bare TiN(100) surface, C atom (bonded to 3 H and C) of intact adsorbed Si(nPr)(OMe)3, coverage 0.56 per nm² | r²SCAN on r²SCAN+rVV10 geometries (remark: the hole is probably overscreened in this small cell) | QTAIM charge of C in the presence of the core hole, including the hole's charge: -1.15 e | Bader electrons gained by the adsorbate upon core-hole creation (overestimates the charge transfer): 0.61
bare Pt(111), C atom (in C9H15Pt; bonded to 3 H and Pt; 5.7 Å above the adsorbate-free surface's top heavy atom) of the adsorbed product of the step Pt(MeCp)Me3 → C9H15Pt* + H* (Pt(MeCp)Me3 dissociates at a C-H bond of the ring's methyl), coverage 0.94 per nm² | r²SCAN on r²SCAN+rVV10 geometries (remark: the program warned about the relaxation's electronic state; the product may have lower forms) | ground-state Bader charge of C: -0.12 e
bare Mo(110), C atom (bonded to 3 H and C; one of 3 alike) of intact adsorbed tBuNH2, coverage 0.89 per nm² | r²SCAN on r²SCAN+rVV10 geometries | ground-state Bader charge of C: 0.00 e | QTAIM charge of C in the presence of the core hole, including the hole's charge: -1.11 e | Bader electrons gained by the adsorbate upon core-hole creation (overestimates the charge transfer): 0.39 | initial-state C 1s CLS range over like atoms (max − min): 0.06 eV
bare (0001) β-Si$_3$N$_4$, C atom (bonded to H, 2 C and Zr) of intact adsorbed ZrCp(NMe2)3, coverage 0.67 per nm² | r²SCAN on r²SCAN+rVV10 geometries (remark: the surface is metastable, as it has a lower form; partly dissociated, with a bond stretched by over 18%) | ground-state Bader charge of C: -0.35 e | QTAIM charge of C in the presence of the core hole, including the hole's charge: -1.26 e | Bader electrons gained by the adsorbate upon core-hole creation (overestimates the charge transfer): 0.26
InGaZnO$_4$ (amorphous, 6.9 surface OH per nm²), C atom (in C2H5Al; bonded to 2 H, C and Al) of the adsorbed product of the step O-H* + O-AlEt2* → (O)2AlEt* + C2H6 (earlier: AlEt3 monomer binds at O-H and loses Et as C2H6), coverage 0.86 per nm² | r²SCAN on r²SCAN+rVV10 geometries (remark: one small patch, and a learned potential made the glass; the surface is metastable, as it has a lower form; the product may have lower forms) | ground-state Bader charge of C: -0.53 e | QTAIM charge of C in the presence of the core hole, including the hole's charge: -1.28 e | Bader electrons gained by the adsorbate upon core-hole creation (overestimates the charge transfer): 0.15
clean Ru(0001), C atom (bonded to 3 H and N; one of 4 alike) of intact adsorbed W(NtBu)2(NMe2)2, coverage 0.63 per nm² | r²SCAN on r²SCAN+rVV10 geometries (remark: partly dissociated, with a bond stretched by over 18%; at best metastable, as a reacted form is lower) | ground-state Bader charge of C: 0.32 e | QTAIM charge of C in the presence of the core hole, including the hole's charge: -0.77 e | Bader electrons gained by the adsorbate upon core-hole creation (overestimates the charge transfer): 0.61 | initial-state C 1s CLS range over like atoms (max − min): 0.49 eV
bare monoclinic-phase ZrO$_2$ (-111) substrate, C atom (bonded to 3 F and C) of intact adsorbed CF3COOH, coverage 0.75 per nm² | r²SCAN on r²SCAN+rVV10 geometries (remark: at best metastable, as a reacted form is lower; a bond of the surface opens) | ground-state Bader charge of C: 1.89 e | QTAIM charge of C in the presence of the core hole, including the hole's charge: 0.94 e | Bader electrons gained by the adsorbate upon core-hole creation (overestimates the charge transfer): 0.23
bare Co(0001), C atom (in CH3; bonded to 3 H, and to 3 Co of the surface) of the adsorbed product of the step NMe2* → NMe* + CH3* (earlier: NMe2 is adsorbed alone), coverage 1.19 per nm² | r²SCAN on r²SCAN+rVV10 geometries (remark: the product may have lower forms) | ground-state Bader charge of C: -0.52 e | QTAIM charge of C in the presence of the core hole, including the hole's charge: -1.23 e | Bader electrons gained by the adsorbate upon core-hole creation (overestimates the charge transfer): 0.64
hydroxylated α-Al$_2$O$_3$(0001) termination with 15.3 μ-OH/nm², C atom (in a molecule with no bond to the surface; bonded to 3 C and Pt) of intact adsorbed Pt(MeCp)Me3, coverage 0.73 per nm² | r²SCAN on r²SCAN+rVV10 geometries | ground-state Bader charge of C: -0.11 e | QTAIM charge of C in the presence of the core hole, including the hole's charge: -1.20 e | Bader electrons gained by the adsorbate upon core-hole creation (overestimates the charge transfer): 0.06
bare Cu(111), C atom (bonded to H, 2 C and Sc, and to Cu of the surface) of intact adsorbed ScCp3, coverage 1.14 per nm² | r²SCAN on r²SCAN+rVV10 geometries (remark: partly dissociated, with a bond stretched by over 18%) | ground-state Bader charge of C: -0.24 e | QTAIM charge of C in the presence of the core hole, including the hole's charge: -1.26 e | Bader electrons gained by the adsorbate upon core-hole creation (overestimates the charge transfer): 0.73
Ge(100)-(2×1) with one OH and one H coadsorbed on each dimer in a non-alternating arrangement along the row, C atom (in C2H5Zn; bonded to 2 H, C and Zn) of the adsorbed product of the step O-H* + ZnEt2 → O-ZnEt* + C2H6, coverage 0.78 per nm² | r²SCAN on r²SCAN+rVV10 geometries (remark: the product may have lower forms) | ground-state Bader charge of C: -0.26 e | QTAIM charge of C in the presence of the core hole, including the hole's charge: -1.14 e | Bader electrons gained by the adsorbate upon core-hole creation (overestimates the charge transfer): 0.18
La$_2$O$_3$(0001) (hexagonal, hydroxylated, 10.0 OH/nm²), C atom (in C8H20N2OTa; bonded to N and 3 C) of the adsorbed product of the step O-Ta(NtBu)(NEt2)2* + H2O → O-Ta(NtBu)(NEt2)(OH)* + HNEt2 (earlier: Ta(NtBu)(NEt2)3 binds at O-H and loses NEt2 as HNEt2), coverage 0.83 per nm² | r²SCAN on r²SCAN+rVV10 geometries (remark: one of several forms of this termination; the surface is metastable, as it has a lower form; the product may have lower forms; a little less sure, as it converged slowly) | QTAIM charge of C in the presence of the core hole, including the hole's charge: -0.62 e | Bader electrons gained by the adsorbate upon core-hole creation (overestimates the charge transfer): 0.15
hydroxylated m-HfO$_2$(-111) with 2.3 terminal OH, 2.3 bridging OH and 2.3 H$_2$O per nm², C atom (bonded to 3 H and C; C-C 1.48 Å) of intact adsorbed acetylacetone (enol), coverage 0.76 per nm² | r²SCAN on r²SCAN+rVV10 geometries (remark: at best metastable, as a reacted form is lower) | ground-state Bader charge of C: 0.04 e | QTAIM charge of C in the presence of the core hole, including the hole's charge: -1.12 e | Bader electrons gained by the adsorbate upon core-hole creation (overestimates the charge transfer): 0.09
fluorinated wurtzite ZnO(0001), with 5.6 bridging F per nm², C atom (in C3H9Si; bonded to 3 H and Si; one of 3 alike) of reacted SiMe3Cl (split into C3H9FSi (with F from the slab, with no bond to the surface) and Cl (on Zn)), coverage 0.92 per nm² | r²SCAN on r²SCAN+rVV10 geometries (remark: the slab has an unscreened polarization field; other products may be lower) | ground-state Bader charge of C: -0.78 e | QTAIM charge of C in the presence of the core hole, including the hole's charge: -1.42 e | Bader electrons gained by the adsorbate upon core-hole creation (overestimates the charge transfer): 0.12 | initial-state C 1s CLS range over like atoms (max − min): 0.25 eV
GaN(0001) with NH$_2$ (θ = 3/4) and NH$_3$ (θ = 1/4) coadsorbed on separate top-layer Ga atoms, C atom (in C5HF6O2, which has no bond to the surface; bonded to O and 2 C; one of 2 alike) of reacted hexafluoroacetylacetone (enol) (split into C5HF6O2 (with no bond to the surface) and H (on N)), coverage 0.95 per nm² | r²SCAN on r²SCAN+rVV10 geometries (remark: the slab has an unscreened polarization field; other products may be lower) | ground-state Bader charge of C: 0.81 e | QTAIM charge of C in the presence of the core hole, including the hole's charge: -0.27 e | Bader electrons gained by the adsorbate upon core-hole creation (overestimates the charge transfer): 0.09
H:Si$_{0.5}$Ge$_{0.5}$(100)-(2×1) with both atoms of every dimer singly H-terminated, C atom (in C2H6In; bonded to 3 H and In; one of 2 alike) of the adsorbed product of the step Si-H* + InMe3 → Si-InMe2* + CH4, coverage 0.82 per nm² | r²SCAN on r²SCAN+rVV10 geometries (remark: one random arrangement of the alloy; the product may have lower forms) | ground-state Bader charge of C: -0.43 e | QTAIM charge of C in the presence of the core hole, including the hole's charge: -1.18 e | Bader electrons gained by the adsorbate upon core-hole creation (overestimates the charge transfer): 0.31
hydroxylated bixbyite In$_2$O$_3$(111) surface with 3.4 bridging OH groups per nm², C atom (in C5HF6O2; bonded to O and 2 C; one of 2 alike) of reacted hexafluoroacetylacetone (enol) (split into C5HF6O2 (on In) and H (on O)), coverage 0.56 per nm² | r²SCAN on r²SCAN+rVV10 geometries (remark: other products may be lower) | ground-state Bader charge of C: 0.81 e
hydroxylated anatase TiO2(001), with 4.7 terminal OH per nm², C atom (bonded to H and 2 C; one of 5 alike) of intact adsorbed aniline, coverage 0.78 per nm² | r²SCAN on r²SCAN+rVV10 geometries (remark: the real surface's full reconstruction is left out) | ground-state Bader charge of C: -0.11 e | QTAIM charge of C in the presence of the core hole, including the hole's charge: -1.25 e | Bader electrons gained by the adsorbate upon core-hole creation (overestimates the charge transfer): 0.12 | initial-state C 1s CLS range over like atoms (max − min): 0.16 eV
α-cristobalite SiO$_2$(101) slab with single (Q3) silanols at a coverage of 4.9 nm⁻², C atom (in CH3Cl3W; bonded to 3 H and W) of the adsorbed product of the step O-WCl4* + AlMe3 → O-WMeCl3* + AlMe2Cl (earlier: WCl5 binds at O-H and loses Cl as HCl), coverage 0.61 per nm² | r²SCAN on r²SCAN+rVV10 geometries (remark: the product may have lower forms) | ground-state Bader charge of C: -0.39 e | QTAIM charge of C in the presence of the core hole, including the hole's charge: -1.20 e | Bader electrons gained by the adsorbate upon core-hole creation (overestimates the charge transfer): 0.16
4H-silicon carbide (P6$_3$mc), interstitial Rh atom (Rh$_\text{i}$), 4H polytype, charge -1 | r2SCAN meta-GGA | average net Bader charge of 4 carbon atoms at a distance of 2.1 Å from the defect centre: -2.51 e | average net Bader charge of 6 silicon atoms at a distance of 2.3 Å from the defect centre: 2.64 e | average net Bader charge of 5 carbon atoms at a distance of 3.6 Å from the defect centre: -2.75 e | average net Bader charge of 3 silicon atoms at a distance of 3.8 Å from the defect centre: 2.78 e | Si Bader charge (one atom, 3.9 Å from the defect center): 2.78 e | average net Bader charge of 4 carbon atoms at a distance of 4.8 Å from the defect centre: -2.75 e
clean Al(111), C atom (in C6H14N; bonded to H, N and 2 C; one of 2 alike) of the adsorbed product of the step SiH3(NiPr2) → SiH3* + NiPr2*, coverage 0.91 per nm² | r²SCAN on r²SCAN+rVV10 geometries (remark: the product may have lower forms) | ground-state Bader charge of C: 0.41 e | QTAIM charge of C in the presence of the core hole, including the hole's charge: -0.69 e | Bader electrons gained by the adsorbate upon core-hole creation (overestimates the charge transfer): 0.42 | initial-state C 1s CLS range over like atoms (max − min): 0.17 eV
Ir(111)-(2×2) with 0.25 ML of O in fcc sites, C atom (bonded to H and C, and to O of the surface) of intact adsorbed C2H2, coverage 0.98 per nm² | r²SCAN on r²SCAN+rVV10 geometries (remark: a bond of the surface opens) | ground-state Bader charge of C: 0.78 e | QTAIM charge of C in the presence of the core hole, including the hole's charge: -0.39 e | Bader electrons gained by the adsorbate upon core-hole creation (overestimates the charge transfer): 1.37
clean Ti(0001), C atom (in CO; bonded to O, and to 3 Ti of the surface) of the adsorbed product of the step CoCp(CO)2 → Co(C5H5)(CO)* + CO*, coverage 0.84 per nm² | r²SCAN on r²SCAN+rVV10 geometries (remark: the product may have lower forms) | ground-state Bader charge of C: -0.64 e | QTAIM charge of C in the presence of the core hole, including the hole's charge: -0.90 e | Bader electrons gained by the adsorbate upon core-hole creation (overestimates the charge transfer): 0.91
clean Ta(110), C atom (in C2H2; bonded to H and C, and to 3 Ta of the surface; one of 2 alike) of reacted C2H4 (split into C2H2 (on Ta) and 2 × H (on Ta)), coverage 0.81 per nm² | r²SCAN on r²SCAN+rVV10 geometries (remark: other products may be lower) | ground-state Bader charge of C: -0.82 e | QTAIM charge of C in the presence of the core hole, including the hole's charge: -1.44 e | Bader electrons gained by the adsorbate upon core-hole creation (overestimates the charge transfer): 0.84